Computed values

formation of [ReO3(C2HO4)(H2O)2] from [ReO3(OH)(H2O)] and C2H2O4 in aqueous solution, ligand, in any protonation state: oxalate; LC-ωPBE-D3(BJ)/SMD//B3LYP-D4 with no outer waters (remark: not checked against measurements, and ωB97M-V/SMD's mean absolute error on binding constants is 9.3 log units); log10 of the equilibrium constant at 25 °C: -3.6
zinc-blende gallium(III) arsenide (space group F-43m, cubic), vacant arsenic site complexed with arsenic-site tellurium, charge +2, atom: Te with 4 Ga at 2.66 to 2.94 Å, part of the defect; r2SCAN ΔSCF (remark: such values missed their lab check, which had only other elements; one k-point can split like atoms by about 0.3 eV); core-level Te 3d binding-energy shift (relative to Te on As's site at charge +1): 0.03 eV; initial-state part of the Te 3d shift (relative to Te on As's site at charge +1): 0.11 eV; final-state (screening) part of the Te 3d shift (relative to Te on As's site at charge +1): -0.08 eV
hydroxyl-terminated monoclinic HfO2 (-111) (terminal OH: 2.3 nm⁻², bridging OH: 2.3 nm⁻², H2O: 2.3 nm⁻²), O atom (in C5H7O2; bonded to C, and to Hf of the surface) of reacted acetylacetone (enol) (split into C5H7O2 (on Hf) and H (on O)), 0.76 nm⁻² coverage; HSE06 ΔSCF on r2SCAN+rVV10 geometries (remark: its lab check passed, but had no case like this; other products may be lower); core-level O 1s binding energy (from the vacuum level of the adsorbate-free surface, calibrated to one measured line): 536.33 eV; core-level O 1s binding-energy shift (relative to the substrate's own line): 1.61 eV
H-decorated V_O near the interface between the (100) face of orthorhombic Hf0.5Zr0.5O2 and amorphous SiO2, orthorhombic Hf0.5Zr0.5O2 side, distance to interface 1 = 5.9 Å; HSE06 hybrid DFT (remark: one site in one model; the passivant doesn't stay bonded at the defect; its depth differs with its charge; not checked against measurements); binding energy (positive if bound) relative to a free H atom (charge +2 before and after): 1.26 eV
Zr migration along the fcc Rh Σ11 (113)[1-10] symmetric tilt GB; RPBE (remark: the same calculation in r2SCAN missed its lab check); activation energy including any defect formation (along [1-10]): 2.25 eV; activation energy including any defect formation (along [33-2]): 2.94 eV; activation energy in the easiest direction minus the bulk's: -0.98 eV; activation energy in the easiest direction minus the bulk's, plus the segregation energy: -1.24 eV
wurtzite gallium(III) nitride (space group P63mc, hexagonal), nitrogen interstitial complexed with gallium-site boron, charge +2, Cs symmetry, local vibrational mode: the 9th highest of 11, in a phonon gap; r2SCAN meta-GGA; share of the mode's kinetic energy (on the defect's N): 0.26; share of the mode's kinetic energy (on an N 1.47 Å from the defect's B): 0.19; share of the mode's kinetic energy (on an N 1.46 Å from the defect's B): 0.13; share of the mode's kinetic energy (on an N 1.40 Å from the defect's N, the higher in share of 2 such): 0.10; share of the mode's kinetic energy (on an N 1.40 Å from the defect's N, the lower in share of 2 such): 0.10; share of the mode's kinetic energy (on the defect's B): 0.08
β-gallium(III) oxide (space group C2/m, monoclinic), gallium-site lithium complexed with gallium-site hafnium, most stable configuration of each charge state; DD-r2SCAN (remark: the supercell may bias an open shell's anisotropy; not checked against measurements); lowest principal value of the elastic dipole (positive if it expands the crystal) (charge +1, Fermi level at the valence band top): 11.2 eV; middle principal value of the elastic dipole (positive if it expands the crystal) (charge +1, Fermi level at the valence band top): 12.5 eV; highest principal value of the elastic dipole (positive if it expands the crystal) (charge +1, Fermi level at the valence band top): 13.9 eV
InAs (F-43m) with Hg on 3.12% of the In sites (5.6×10²⁰ cm⁻³), periodic array of neutral dopants, at the undoped r2SCAN+rVV10 lattice, no spin-orbit coupling; TASK on r2SCAN geometries (remark: not checked against measurements); calculated band gap of the undoped host: 0.654 eV
SiO2(101) (α-cristobalite, 4.9 single silanols/nm²), band of the rock of CH3 bonded to Si (the highest in wavenumber of 3 such; 3 modes per cell) at the reacting site before the step O-SiMe3* + [AlMe2(OiPr)]2 → O-Al2Me3(OiPr)2* + SiMe4 (earlier: SiMe3(NMe2) binds at O-H and loses NMe2 as HNMe2), cell area 1.6 nm²; r2SCAN+rVV10 (remark: such values missed their lab check in r2SCAN+rVV10); harmonic wavenumber of the band's lowest mode: 852 cm-1; harmonic wavenumber of the band's highest mode: 875 cm-1; harmonic wavenumber (as seen by a field normal to the surface): 874 cm-1; harmonic wavenumber (as seen by a field parallel to the surface): 855 cm-1
Si substituting for Hf paired with an O vacancy at the 180° domain wall on (100) in polar orthorhombic (Pca2₁) HfO2, tetragonal distortion reversed and polar layers not offset, charge 0, defect at fractional (0, 0, 0) and (0.25, -0.25, 0.25) of the non-polar parent cell, 3-coordinate O site, one defect per 51 Å² of wall, wall migrating with O moving across the cation plane; r2SCAN on r2SCAN+rVV10 geometries (remark: not checked against measurements); barrier for the same area of wall without the defect: 0.090 eV
a-In-Zn-O (cation ratio In:Zn = 1:2), Zn atom (neighbours O at 2.00, 2.03, 2.13, 2.18 and 2.23 Å; nearest metal Zn at 2.59 Å; 1.83 Å from the defect) at an O vacancy with one H 2.7 Å away (charge 0; as H on metal; the missing O was bonded to 1 In and 3 Zn; the metals nearest to the vacant site are Zn at 1.8 Å, Zn at 1.9 Å, Zn at 1.9 Å, In at 2.6 Å and In at 2.9 Å); HSE06 on r2SCAN geometries (remark: not checked against measurements; a learned potential made the glass; it may ionize in a larger cell; the isotropic part lacks core polarization; this form is never the stable one in HSE06); isotropic ⁶⁷Zn hyperfine coupling: 33.2 MHz; principal ⁶⁷Zn hyperfine value (smallest in size): 28.3 MHz; principal ⁶⁷Zn hyperfine value (middle in size): 31.3 MHz; principal ⁶⁷Zn hyperfine value (largest in size): 40.0 MHz
substitutional Zn on one Al site 5.7 Å below the Al-terminated NiAl(100) surface; RPBE on rescaled rev-vdW-DF2 geometries (remark: the same calculation in rev-vdW-DF2 missed its lab check on pure metals; the clean slab may be magnetic); substitution energy (Zn taken from solid Zn, Al returned to solid Al): 0.78 eV
third intermediate in the aqueous cleavage of the Si-O bond of Si(OSiH3)(OH)2-OH (a cluster model of SiO2) by two HF, 3 further explicit waters, etchant at 1 mol/L, its parts already together, associative path; at this point: adduct; B3LYP-D4/C-PCM; Si-O distance (bond to the leaving group): 1.855 Å; Si-F distance (new bond): 1.713 Å; angle between the new bond and the bond to the leaving group: 179 degrees
Al(CH3)2 adsorbed on Al/Ir-terminated IrAl(110) precovered with 2.9 CH2CHCH2 per nm², 1.02 nm² cell; optB88-vdW//rev-vdW-DF2 (remark: the same calculation in rev-vdW-DF2 missed its lab check on clean surfaces); formation energy (against Al(s), CH4(g) and H2(g)): -0.64 eV; change in adsorption energy from the clean surface (positive if weaker): -0.11 eV
CCCHCHCO* → CHCHCC* + CO* on Ir(100); harmonic transition-state theory on optB88-vdW//rev-vdW-DF2 (remark: the same calculation in rev-vdW-DF2 missed its lab check on barriers); log10 of the forward rate constant in s⁻¹ (200 °C): 9.4; log10 of the forward rate constant in s⁻¹ (300 °C): 10.1; log10 of the forward rate constant in s⁻¹ (400 °C): 10.6; log10 of the backward rate constant in s⁻¹ (300 °C, per site at unit coverages): 1.3
a Si dangling bond (backed by two C and one O) near the interface of SiO2 on 3C-SiC(001), 0.7 Å into the 3C-SiC from interface 1; r2SCAN meta-GGA (remark: one site in one model; shallow levels aren't counted); stable charge with the Fermi level at the VBM of 3C-SiC: 1 e; stable charge with the Fermi level at the CBM of 3C-SiC: 0.00 e
zinc-blende ZnSe, vacant selenium site complexed with selenium-site nitrogen, in the q = -1 charge state; r2SCAN meta-GGA (remark: such values missed their lab check, which had only other elements); initial-state Zn 2p binding-energy shift from the perfect crystal (one atom 1.6 Å from the defect's centre): -0.24 eV; initial-state Zn 2p binding-energy shift from the perfect crystal (mean over 2 atoms 2.8 Å from the defect's centre): -0.74 eV; initial-state Zn 2p binding-energy shift from the perfect crystal (mean over 2 atoms 2.9 Å from the defect's centre): -0.15 eV; initial-state Se 3d binding-energy shift from the perfect crystal (mean over 2 atoms 3.2 Å from the defect's centre): -0.37 eV; initial-state Zn 2p binding-energy shift from the perfect crystal (one atom 3.7 Å from the defect's centre): -0.14 eV; initial-state Zn 2p binding-energy shift from the perfect crystal (one atom 3.9 Å from the defect's centre): -0.65 eV
Ge(110), with one H on each top Ge atom, etch step Cl2(g) → Cl (on a further H) + Cl (on the site's own Ge and its neighbour Ge), with the surface's Ge-Ge (the named bond) and Ge-Ge and Ge-H parted, which frees HCl (the first reaction of Cl2 near the Ge-Ge back bond of (*Ge)(*GeH)GeCl2; once the site has reacted with 1 HCl), 1.36 nm² cell; transition-state theory on rev-vdW-DF2//r2SCAN+rVV10 (remark: r2SCAN+rVV10 missed its lab check on barriers; a lower path may exist; another bond may react more easily); log10 of the rate of crossing the barrier in s⁻¹ (from the gas at 1 Torr, per free site, 25 °C): 3.5; log10 of the rate of crossing the barrier in s⁻¹ (from the gas at 1 Torr, per free site, 250 °C): 3.2; log10 of the rate of crossing the barrier in s⁻¹ (from the gas at 1 Torr, per free site, 600 °C): 3.1; log10 of the rate constant of crossing the barrier in s⁻¹ (from the adsorbed state, 25 °C): 9.0; log10 of the rate constant of crossing the barrier in s⁻¹ (from the adsorbed state, 250 °C): 10.5; log10 of the rate constant of crossing the barrier in s⁻¹ (from the adsorbed state, 600 °C): 11.2
aqueous Si-O scission with the H3PO4/H3O⁺ pair as the etchant (Si(OSiH3)(OH)2-OH cluster for SiO2), 3 extra explicit H2O, [preassociated etchant] = 1 M, associative mechanism; LC-ωPBE-D3(BJ)/SMD//B3LYP-D4 (remark: this method missed its lab check); Gibbs energy of the reactant complex relative to the separated reactants (25 °C): 25.1 kJ/mol; Gibbs energy of the first transition state relative to the separated reactants (Si-O forms and 2 H transfers, 25 °C): 65.3 kJ/mol; Gibbs energy of the first intermediate relative to the separated reactants (adduct, 25 °C): 44.0 kJ/mol; Gibbs energy of the second intermediate relative to the separated reactants (adduct, 25 °C): 45.7 kJ/mol; Gibbs energy of the second transition state relative to the separated reactants (Si-O breaks, 25 °C): 55.3 kJ/mol; Gibbs energy of the product complex relative to the separated reactants (25 °C): 27.5 kJ/mol
diamond (carbon), substitutional sulfur impurity complexed with a substitutional germanium impurity, charge -1, spin 1/2, about Cs symmetry, nucleus: Ge with 3 C at 1.77 to 1.78 Å and 1 S at 1.98 Å, part of the defect, 2.71 Å from the atom with the most spin; r2SCAN on HSE06 geometries; quadrupole coupling eQVzz/h of ⁷³Ge: -14.8 MHz; net spin on the atom (in its Voronoi cell): 0.006 electrons
(111)-oriented polar orthorhombic HfO2 (space group Pca2_1) between short-circuited (0001)-oriented ruthenium electrodes, 6 cation planes thick, hcp Ru strained to fit the film, abrupt single-domain model, polarization counted from cubic fluorite, with 1/2 N added for each outermost cation at its top interface, polarized toward the top interface; r2SCAN+rVV10 (remark: not checked against measurements); out-of-plane zero-field polarization of the structure in the film's middle (counted from cubic fluorite): 36.5 μC/cm²; electric displacement field in the film's middle: 37.5 μC/cm²; out-of-plane strain in the film's middle (relative to the bulk at the same in-plane lattice): -0.1 %; mean out-of-plane polar cation-anion offset in the bulk: 0.17 Å
4H-silicon carbide (space group P63mc, hexagonal), silicon-site beryllium complexed with carbon-site boron, most stable configuration of each charge state; DD-r2SCAN (remark: not checked against measurements); relaxation volume (charge -1, Fermi level at the valence band top): 4.4 Å³; relaxation volume (charge -1, Fermi level at the conduction band bottom): 3.9 Å³; slope of the formation energy with tensile biaxial strain in the (001) plane (charge -1, Fermi level at the valence band top): -56 meV/%; slope of the formation energy with tensile strain under uniaxial stress along [100] (charge -1, Fermi level at the valence band top, minimum over orientations): -67 meV/%; slope of the formation energy with tensile strain under uniaxial stress along [100] (charge -1, Fermi level at the valence band top, maximum over orientations): 0 meV/%
conversion of adsorbed HCOOH and adsorbed fluorine into adsorbed HCOO and adsorbed HF on Pt(111); RPBE//rev-vdW-DF2 (remark: a lower minimum lies just before the saddle; the top lies below the separated reactants or products); activation barrier from the separately adsorbed reactants: -0.28 eV
ordered Hf0.5Zr0.5O2 (space group Pc, monoclinic), hafnium-site tantalum complexed with hafnium-site scandium, polar orthorhombic phase, Hf and Zr in alternate (001) planes, charge -1, spin 1/2, about C1 symmetry, nucleus: Zr with 7 O at 2.04 to 2.26 Å, 3.44 Å from the atom with the most spin; HSE06 hybrid DFT; net spin on the atom (in its Voronoi cell): 0.009 electrons; net s spin on the atom (in its PAW sphere): 0.002 electrons; net d spin on the atom (in its PAW sphere): 0.007 electrons